DFT results

Fe1 Ni2 Pd8 (space group #12) by PET-OMat-S (machine-learned potential) => bulk modulus 138 GPa